DFT results

| crystal | space group | theory | remark | result |
|---|---|---|---|---|
| Sr3Ta3Ni4 | Pbcm | r²SCAN | the magnetic order is undecided | maximum atomic magnetic moment μ_max 0.18 Bohr magnetons; magnetisation μ0M 0.02 T; magnitude of the spin polarization at the Fermi level 2 % |
| FeHfTe2 | P3m1 | r²SCAN | the magnetic order is undecided | maximum atomic magnetic moment μ_max 2.44 Bohr magnetons; magnetisation μ0M 0.00 T; magnitude of the spin polarization at the Fermi level 0.00 %; energetic preference for ferromagnetism over the lowest-lying alternative ordering -1 meV per magnetic atom |
| Li2SrCr2Se5 | P1 | r²SCAN | the magnetic order is undecided | maximum atomic magnetic moment μ_max 2.95 Bohr magnetons; magnetisation μ0M 0.32 T; energetic preference for ferromagnetism over the lowest-lying alternative ordering 0.0 meV per magnetic atom |
| TaVMn4 | F-43m, No. 216 | r²SCAN | - | maximum atomic magnetic moment μ_max 2.48 Bohr magnetons; magnetisation μ0M 0.00 T; magnitude of the spin polarization at the Fermi level 0.00 % |
| VCoPd5Te2 | I4mm, No. 107 | r²SCAN | - | maximum atomic magnetic moment μ_max 1.94 Bohr magnetons; magnetisation μ0M 0.00 T; magnitude of the spin polarization at the Fermi level 58 % |
| Mn2Fe2Tc2O9 | P-3c1, No. 165 | r²SCAN | - | maximum atomic magnetic moment μ_max 3.87 Bohr magnetons; magnetisation μ0M 0.00 T |
| ThN | P-6m2, No. 187 | r²SCAN | - | maximum atomic magnetic moment μ_max 0.12 Bohr magnetons; magnetisation μ0M 0.13 T; magnitude of the spin polarization at the Fermi level 12 %; energetic preference for ferromagnetism over the lowest-lying alternative ordering 7 meV per magnetic atom |
| Li17MgFe18Se20S16 | I-4, No. 82 | r2SCAN+rVV10 | - | maximum atomic magnetic moment μ_max 3.47 Bohr magnetons; magnetisation μ0M 0.01 T; magnitude of the spin polarization at the Fermi level 43 %; energetic preference for ferromagnetism over the lowest-lying alternative ordering -433 meV per magnetic atom |
| V3Mn3C | Fd-3m | r²SCAN | - | maximum atomic magnetic moment μ_max 2.73 Bohr magnetons; magnetisation μ0M 0.09 T; magnitude of the spin polarization at the Fermi level 3 % |
| MnIrGa | P63/mmc, No. 194 | r²SCAN | - | maximum atomic magnetic moment μ_max 3.80 Bohr magnetons; magnetisation μ0M 0.00 T; magnitude of the spin polarization at the Fermi level 0.00 %; energetic preference for ferromagnetism over the lowest-lying alternative ordering -36 meV per magnetic atom |
| PaNiAg4 | C2, No. 5 | r²SCAN | the magnetic order is undecided | maximum atomic magnetic moment μ_max 0.22 Bohr magnetons; magnetisation μ0M 0.01 T; magnitude of the spin polarization at the Fermi level 4 %; energetic preference for ferromagnetism over the lowest-lying alternative ordering 0.0 meV per magnetic atom |
| V2WO7 | P21/c, No. 14 | r2SCAN+U | the magnetic order is undecided | maximum atomic magnetic moment μ_max 0.87 Bohr magnetons; magnetisation μ0M 0.00 T; energetic preference for ferromagnetism over the lowest-lying alternative ordering 0.0 meV per magnetic atom |
| Ni2IrO4 | Immm, No. 71 | r2SCAN+U | - | maximum atomic magnetic moment μ_max 1.67 Bohr magnetons; magnetisation μ0M 0.00 T; energetic preference for ferromagnetism over the lowest-lying alternative ordering -87 meV per magnetic atom |
| Ba2NiAlN3 | P-1, No. 2 | r²SCAN | - | maximum atomic magnetic moment μ_max 0.73 Bohr magnetons; magnetisation μ0M 0.00 T; energetic preference for ferromagnetism over the lowest-lying alternative ordering -55 meV per magnetic atom |
| YCo2GaO5 | P63/mmc, No. 194 | r²SCAN | - | maximum atomic magnetic moment μ_max 2.42 Bohr magnetons; magnetisation μ0M 0.00 T; energetic preference for ferromagnetism over the lowest-lying alternative ordering -41 meV per magnetic atom |
| Ca2Fe2TaN5 | R-3m, No. 166 | r²SCAN | - | maximum atomic magnetic moment μ_max 3.25 Bohr magnetons; magnetisation μ0M 0.00 T; magnitude of the spin polarization at the Fermi level 0.00 %; energetic preference for ferromagnetism over the lowest-lying alternative ordering -113 meV per magnetic atom |
| CuGeO3 | Pnma, No. 62 | r2SCANh | - | maximum atomic magnetic moment μ_max 0.72 Bohr magnetons; magnetisation μ0M 0.00 T; energetic preference for ferromagnetism over the lowest-lying alternative ordering -27 meV per magnetic atom |
| Fe3TiO5F3 | Pm | r2SCAN+U | - | maximum atomic magnetic moment μ_max 3.95 Bohr magnetons; magnetisation μ0M 0.45 T; energetic preference for ferromagnetism over the lowest-lying alternative ordering -163 meV per magnetic atom |
| MnCuP | R-3m | r²SCAN | - | maximum atomic magnetic moment μ_max 3.64 Bohr magnetons; magnetisation μ0M 0.00 T; energetic preference for ferromagnetism over the lowest-lying alternative ordering -374 meV per magnetic atom |
| Fe2Co3Si | P-3m1, No. 164 | r²SCAN | - | maximum atomic magnetic moment μ_max 3.11 Bohr magnetons; magnetisation μ0M 1.89 T; magnitude of the spin polarization at the Fermi level 34 %; energetic preference for ferromagnetism over the lowest-lying alternative ordering 108 meV per magnetic atom |
| GeIrF8 | P3121, No. 152 | r2SCAN+rVV10 | the magnetic order is undecided | maximum atomic magnetic moment μ_max 0.44 Bohr magnetons; magnetisation μ0M 0.03 T; energetic preference for ferromagnetism over the lowest-lying alternative ordering -1 meV per magnetic atom |
| YNiNbO5 | Imm2 | r2SCAN+U | - | maximum atomic magnetic moment μ_max 1.61 Bohr magnetons; magnetisation μ0M 0.00 T; energetic preference for ferromagnetism over the lowest-lying alternative ordering -97 meV per magnetic atom |
| TaWMn4AlSn | R3m, No. 160 | r2SCAN+rVV10 | - | maximum atomic magnetic moment μ_max 3.34 Bohr magnetons; magnetisation μ0M 1.01 T; magnitude of the spin polarization at the Fermi level 4 %; energetic preference for ferromagnetism over the lowest-lying alternative ordering 128 meV per magnetic atom |
| Co3RhSi2 | P21/m, No. 11 | r²SCAN | - | maximum atomic magnetic moment μ_max 1.30 Bohr magnetons; magnetisation μ0M 0.49 T; magnitude of the spin polarization at the Fermi level 19 %; energetic preference for ferromagnetism over the lowest-lying alternative ordering 9 meV per magnetic atom |